tetragonal Mn3FeIr6 (I4/mmm) was studied in r2SCAN meta-GGA, where its mean atomic volume equals 13.7 Å³/atom. monoclinic CsBaAs2P5 (P21/m) (spin-restricted) was studied in r²SCAN+rVV10, where its mean atomic volume equals 31.7 Å³/atom. Within r²SCAN+rVV10, cubic K2LiWCl6 (Fm-3m) is found to have a mean atomic volume of 23.9 Å³/atom. Within r2SCAN meta-GGA, triclinic Rb5AuSn4 (P-1) is found to have a mean atomic volume of 44.5 Å³/atom.